Simulation summary

Crystal  System  Theory  Remark  Result
Si0.5Ge0.5(100)-(2×1), with one H on each dimer atom  etch step (*Si)2(*SiH)GeF + HF(g) + H2O(g) → (*Si)2GeF2 + *SiH2 + H2O(g) (HF breaking the Ge-Si dimer bond, with H2O as the proton's relay), at a site where one Ge atom starts bonded to F at 1.76, Si at 2.40, Si at 2.41, Si at 2.45 Å, 1.22 nm² cell  r2SCAN+rVV10  this method missed its lab check on barriers; one random arrangement of the alloy  intrinsic barrier from the adsorbed state 1.51 eV; TS energy relative to separated reactants 0.52 eV; activation energy of the reverse reaction, measured from the adsorbed products 1.61 eV
amorphous Ta2O5 with 4.7 OH per nm²  reaction O-H* + MoCl5 → O-MoCl4* + HCl, 1.27 nm² cell  optB88-vdW//r2SCAN+rVV10  r2SCAN+rVV10 missed its lab check on barriers; a higher saddle may lie on the way; includes a surface proton's move; one patch of a glass that a learned potential made; other bonds change too; the slab has a lower form  transition-state energy relative to the adsorbed state 0.34 eV
bare Mo(110)  etch step HF(g) → F (on 3 Mo) + H (on 3 Mo) (HF breaking its H-F bond), 1.12 nm² cell  RPBE//r2SCAN+rVV10  not checked against measurements  intrinsic barrier from the adsorbed state 0.16 eV; TS energy relative to separated reactants 0.13 eV; energy barrier for the back reaction 1.59 eV
amorphous SiO2 with 4.1 OH per nm²  reaction Ru(acac)2(CO)2 → Ru(acac)2(CO)* + CO (Ru(acac)2(CO)2 = bis(acetylacetonato)dicarbonylruthenium) at a full inhibitor layer of (dimethylamino)trimethylsilane (bound by SiMe3(NMe2) + H* → SiC3H9* + C2H7N; 2.8 per nm²), less one molecule per cell,, 1.45 nm² cell  ωB97M-V//r2SCAN+rVV10  not checked against measurements; an unconfirmed saddle; crowded by its periodic images; one patch of a glass that a learned potential made; the slab has a lower form  transition-state energy relative to the adsorbed state 1.66 eV
bare a-InGaZnO4  etch step CF3I(g) → CF3 (on 1 O) + I (on 2 Zn) (CF3I breaking its C-I bond), 1.16 nm² surface cell  RPBE//r2SCAN+rVV10  not checked against measurements; one patch of a glass that a learned potential made  ΔE‡ relative to the adsorbed reactants 1.50 eV; barrier height relative to the separated reactants 1.31 eV; energy barrier for the reverse reaction 3.25 eV
Si(111), with one F on each top Si atom  etch step (*Si)3Si• + COF2(g) → (*Si)3SiF + COF(g) (the dangling bond taking F from COF2), 1.15 nm² cell  r2SCAN+rVV10  this method missed its lab check on barriers; semilocal DFT tends to lower or remove radicals' barriers  intrinsic barrier from the adsorbed state 1.21 eV; TS energy relative to separated reactants 0.92 eV; activation energy of the reverse reaction, measured from the adsorbed products 1.51 eV; E_a,overall (largest rise from any state to a later one, incl. desorption) 1.21 eV
amorphous Si3N4 functionalized with NH2 (4.3/nm²) and NH (4.3/nm²)  etch step (*N)SiF3 + H2O(g) → *NH + SiF3(OH)(g) (H2O breaking the last Si-N back bond; once the site has reacted with 2 HF; the site also has a dative bond to *NH2), 1.16 nm² surface cell, reaction at Si breaking its 1.73 Å bond, initial-state bond distances 1.61, 1.61, 1.63 Å (F) and 1.73, 2.15 Å (N)  RPBE//r2SCAN+rVV10  r2SCAN+rVV10 missed its lab check on barriers; its edge-sharing tetrahedra may be unusually reactive; one patch of a glass that a learned potential made; one site of one small amorphous model; the surface is metastable, as it has a lower form  ΔE‡ relative to the adsorbed reactants 1.39 eV; barrier height relative to the separated reactants 1.32 eV; activation energy of the reverse reaction starting from the adsorbed products 2.16 eV
clean W(110)  reaction HfCp(NMe2)3 → Hf(C5H5)(NMe2)2* + NMe2* (HfCp(NMe2)3 = (cyclopentadienyl)tris(dimethylamido)hafnium), 1.13 nm² supercell  rev-vdW-DF2//r2SCAN+rVV10  r2SCAN+rVV10 missed its lab check on barriers; crowded by its periodic images; the adsorbed molecule has a nearly broken bond  transition-state energy relative to the adsorbed state 1.10 eV
amorphous HfO2 surface with an OH density of 6.7 nm⁻²  reaction [C5H7O2]* + Ru(EtCp)2 → EtCp* + [C5H7O2]Ru(EtCp)* (Ru(EtCp)2 = bis(ethylcyclopentadienyl)ruthenium) at a full inhibitor layer of acetylacetone (enol) (bound by Hacac + OH* → C5H7O2* + H2O; 3.3 per nm²), 1.19 nm² supercell  r2SCAN+rVV10  not checked against measurements; crowded by its periodic images; from a constrained structure, not a true saddle; one patch of a glass that a learned potential made  transition-state energy relative to the adsorbed state 4.62 eV
hydroxylated (110) face of rutile SnO2 with 4.7 terminal OH and 4.7 bridging OH per nm²  reaction O-Sn(NMe2)3* → O-SnH(NMe2)2* + MeN=CH2 (β-hydride elimination; following O-H* + Sn(NMe2)4 → O-Sn(NMe2)3* + HNMe2; the grafted Sn is bonded to one O and one OH of the surface), 1.29 nm² surface cell  HSE06-D3(BJ)//r2SCAN+rVV10  not checked against measurements; a lower path may exist; other bonds change too; sensitive to the slab's thickness  ΔE‡ (from the start of the path) 1.97 eV; reverse reaction barrier relative to the adsorbed product state 1.11 eV
clean Si0.75Ge0.25(001)-2×1, strained to the lattice of Si (−1.0%)  reaction C (adatom) + Si (top layer) → C (top layer) + Si (adatom) (an adatom's exchange into the top layer), 2.36 nm² cell  rev-vdW-DF2//r2SCAN+rVV10  not checked against measurements; one random arrangement of the alloy  reaction barrier 0.91 eV; activation energy for the back reaction 1.18 eV
Au(111) at a terrace loading of 7.7 F/nm²  etch step *AuF + *F → AuF2(g) (the Au is an adatom, and takes F from the terrace), 1.16 nm² surface cell  r2SCAN+rVV10  not checked against measurements; the initial surface has a lower form  activation energy E_a 0.07 eV
H-covered GaN(0001) surface  reaction H* + H* → H2(g) (recombinative desorption) at two neighbouring top atoms (In-H and Ga-H), fractional H surface coverage 0.75, slab supercell with 1.05 nm² surface area per side  RPBE//r2SCAN+rVV10  r2SCAN+rVV10 missed its lab check on barriers  reaction barrier 1.27 eV; reverse reaction barrier relative to the adsorbed product state 0.20 eV; E_a,overall incl. desorption (largest energy increase from any state to a later one) 1.27 eV
otherwise clean Ge(001)-2×1 under −1.5% in-plane strain  reaction SiH2* → SiH* + H* (decomposition of an adsorbed fragment; the group's H moves to a surface Ge atom that is bonded to its site) bridging neighbouring atoms of two dimers in one row (Ge and Ge), 2.48 nm² surface cell  r2SCAN+rVV10  this method missed its lab check on barriers  reaction barrier 1.15 eV; activation energy for the back reaction 0.72 eV
bare Ru(0001)  reaction C5H5* + H* → CpH (ligand's removal by adsorbed hydrogen; following CpH → C5H5* + H*), 1.01 nm² cell  r2SCAN+rVV10  not checked against measurements  reaction barrier 0.89 eV; reverse reaction barrier relative to the adsorbed product state 0.25 eV; E_a,overall incl. desorption (largest energy increase from any state to a later one) 3.31 eV
clean Cu(110)  reaction SiMe3(NMe2) → SiMe3* + NMe2* (dissociative adsorption), 1.08 nm² surface cell  rev-vdW-DF2//r2SCAN+rVV10  r2SCAN+rVV10 missed its lab check on barriers; a lower path may exist  forward reaction barrier from the adsorbed state 1.51 eV; transition state energy with respect to the isolated reactants 0.59 eV; activation energy for the back reaction 1.31 eV; max(E_j − E_i) over all states i and later states j of the reaction path 1.51 eV
Ir(111) at a terrace loading of 3.9 F/nm²  etch step *IrF3 + *F → IrF4(g) (the Ir is an adatom, and takes F from the terrace), 1.02 nm² surface cell  rev-vdW-DF2//r2SCAN+rVV10  not checked against measurements; a higher saddle may lie on the way; a structure isn't fully relaxed  activation energy E_a 0.80 eV; activation energy of the reverse reaction, measured from the adsorbed products 0.26 eV
amorphous MoO3 with an OH density of 4.1 nm⁻², as a model of native Mo oxide  reaction O-H* + MoO2Cl2 → O-MoOCl2(OH)*, 1.46 nm² supercell  r2SCAN+rVV10  this method missed its lab check on barriers; an approximate top, which may be no true saddle; one patch of a glass that a learned potential made  transition-state energy relative to the adsorbed state 0.59 eV; TS energy relative to separated reactants -0.35 eV
amorphous Zn2SiO4  reaction Si-O + HF → Si-F + H-O of one molecule with one Si-O bond, at one 1.63 Å bond picked as typical, with the attacked Si bonded to 4 O, and the leaving O to 1 Si and 2 Zn at angles of 122° and 129° to the bond  rev-vdW-DF2 on r2SCAN+rVV10 geometries  barely checked against measurements; a learned potential made the glass; other bonds change too; probably about 0.2 eV too low, to judge by coupled cluster on molecules; the search is unsure in glasses with a metal; the molecule is no longer intact at the start; a higher saddle may lie on the way  energy barrier relative to the most stable pre-reaction complex at the bond 0.08 eV
clean TiN (100) facet  reaction benzotriazole → C6H5N3* (with its ring open), 1.16 nm² supercell  r2SCAN+rVV10  this method missed its lab check on barriers  transition-state energy relative to the adsorbed state 0.27 eV; TS energy relative to separated reactants -1.38 eV
bare InAs(110)  reaction Te (adatom) + As (top layer) → Te (top layer) + As (adatom) (an adatom's exchange into the top layer), 1.57 nm² surface cell  RPBE//r2SCAN+rVV10  not checked against measurements; a lower path may exist  reaction barrier 1.08 eV; activation energy for the back reaction 0.82 eV
clean (10-10) facet of wurtzite-phase ZnO  reaction WF6 → WF5* + F* (dissociative adsorption), 1.34 nm² surface cell  RPBE//r2SCAN+rVV10  r2SCAN+rVV10 missed its lab check on barriers  forward reaction barrier from the adsorbed state 0.03 eV; transition state energy with respect to the isolated reactants -0.42 eV; activation energy for the back reaction 0.30 eV
4H-SiC(0001) with a single hydrogen atom chemisorbed on each first-layer Si atom  etch step (*C)3SiH + Br(g) → (*C)3Si• + HBr(g) (Br• taking H), 0.98 nm² surface cell  HSE06-D3(BJ)//r2SCAN+rVV10  this method missed its lab check on barriers; no saddle was found; on the hexagonally stacked one of this polytype's two terraces; semilocal DFT tends to lower or remove radicals' barriers  ΔE‡ relative to the adsorbed reactants 0.61 eV
clean α-Al2O3(0001) surface  reaction HfCl4 → HfCl3* + Cl* (dissociative adsorption), 1.37 nm² surface cell  rev-vdW-DF2//r2SCAN+rVV10  r2SCAN+rVV10 missed its lab check on barriers  forward reaction barrier from the adsorbed state 0.31 eV; transition state energy with respect to the isolated reactants -3.64 eV; activation energy for the back reaction 0.11 eV
bare InP(110)  reaction Zn (adatom) + In (top layer) → Zn (top layer) + In (adatom) (an adatom's exchange into the top layer), 1.47 nm² surface cell  ωB97M-V//r2SCAN+rVV10  not checked against measurements  reaction barrier 1.29 eV; activation energy for the back reaction 1.60 eV